Computed values

Task: estimate the r²SCAN result for Pd5ZnIn4 (space group P4/mmm).
Answer: elastic shear modulus 36.2 GPa, elastic modulus (E) 100 GPa, Poisson ratio 0.38, mass density 10.5 g/cm3, B 139 GPa and universal anisotropic index 2.3

Q: What does r²SCAN give for Zr5Au4Al (space group P4/mmm)?
A: The elastic shear modulus is 38.5 GPa, the elastic modulus (E) is 104 GPa, the Poisson ratio is 0.36, the mass density is 10.8 g/cm3, the B is 116 GPa and the universal anisotropic index is 2.5.

Task: estimate the r²SCAN result for CsY(SeO3)2 (space group Pa-3).
Answer: elastic shear modulus 29.0 GPa, elastic modulus (E) 69.0 GPa, Poisson ratio 0.19, mass density 4.55 g/cm3, B 37.1 GPa and universal anisotropic index 0.08

Task: estimate the r²SCAN result for calcium hafnate (CaHfO<sub>3</sub>) (space group R-3, No. 148).
Answer: elastic shear modulus 65.4 GPa, elastic modulus (E) 170 GPa, Poisson ratio 0.30, mass density 6.56 g/cm3, B 137 GPa and universal anisotropic index 0.42